Formula & Symmetry & System & Functional & Remark & Result \\
\hline
RuSi & Pm$\bar{3}$m, No. 221 & uniaxial tension along [111] superimposed on a constant hydrostatic pressure of 8 GPa, other stress components relaxed, stress and strain relative to the hydrostatic state & r²SCAN & - & true stress σ at a tensile strain of 1% 2.48 GPa; true stress σ at a tensile strain of 2.5% 6.19 GPa; true stress σ at a tensile strain of 5% 11.8 GPa; true stress σ at a tensile strain of 7.5% 16.3 GPa \\
RuAl & Pm$\bar{3}$m, No. 221 & H-O interstitial pair, CsCl-structured host, 108-site supercell, separation 2.42 Å, disjoint first-neighbour shells, local environment of H: 2 Ru, 2 Al and of O: 2 Al, 2 Ru & PBEsol on rescaled r2SCAN geometries & not checked against measurements & E$_{bind}$ (> 0 attractive, < 0 repulsive) -0.211 eV \\
amorphous 5:1:6 indium-gallium-zinc oxide & - & nearest metal to an H on metal at an O vacancy holding two H (charge 0) & LAK ΔSCF on r2SCAN geometries & not checked against measurements; a learned potential made the glass; some sites include a lasting rearrangement of the glass & average Zn 2p binding energy shift for 6 sites occupied by Zn, with respect to the Zn average in the defect-free film 0.09 eV; ΔE$_{B}$(Zn 2p) relative to the Zn average in the defect-free film (minimum of 6 Zn sites) -0.13 eV; XPS binding-energy shift of Zn 2p from the zinc average in the defect-free film (highest value among 6 sites where the probed atom is Zn) 0.37 eV; 1σ of the Zn 2p CLS (N = 6 sites with Zn as that atom) 0.20 eV; average Zn 2p binding energy of the 3 sites bonded to 3 O and 1 H minus the average for Zn in the defect-free film 0.26 eV; average Zn 2p binding energy of the 3 sites bonded to 4 O and 1 H minus the average for Zn in the defect-free film -0.08 eV \\
amorphous 1:4:1 indium-gallium-zinc oxide & - & Ga atom (bonded to 4 O; 3.18 Å from the defect) at an O vacancy (charge 0; the missing O was bonded to 1 In and 2 Ga; nearest metals In at 1.2 Å, Ga at 1.6 Å, Ga at 3.2 Å, Ga at 3.3 Å and Ga at 3.4 Å) & r²SCAN & such values missed their lab check; a learned potential made the glass; includes a lasting rearrangement of the glass & NQCC C_Q for Ga-71 -17.4 MHz; electric-field-gradient (EFG) asymmetry η 0.65 \\
precursor complex for the gas-phase InF$_{3}$ + SiF$_{2}$ → In(SiF$_{3}$)F$_{2}$ insertion & - & S = 0 & r2SCAN-D4//ωB97X-D3(BJ) & not checked against measurements & enthalpy change from the free reactants at 298 K -121.0 kJ/mol \\
Se-doped monoclinic ZrO$_{2}$ (P21/c) with Se on 6.25% of anion sites & - & supercell of Zr$_{32}$O$_{60}$Se$_{4}$, σ$_{ij}$ = 0 for all components & LDA & not checked against measurements & total energy relative to the ferroelectric orthorhombic phase (Pca21) -53.6 meV per formula unit \\
α-Al$_{2}$O$_{3}$ & R$\bar{3}$c, No. 167 & Si$_{\mathrm{Al}}$-Hf$_{\mathrm{Al}}$ pair, charge +1, spin 1/2, about C3 symmetry, nucleus: Si with 3 O at 1.68 Å, part of the defect and with the most spin & DD-PBE0 on HSE06 geometries & this charge is never the stable one & site spin magnetisation (Voronoi-cell integration) 0.429 electrons \\
ordered In$_{0.25}$Al$_{0.75}$As & P$\bar{4}$3m, No. 215 & point defect Nb$_{\mathrm{In}}$, chemically ordered alloy & HSE06 & less sure for a partly filled d or f shell & ε(0/+) − E$_{v}$ 0.61 eV; E$_{c}$ − ε(0/+) 1.54 eV \\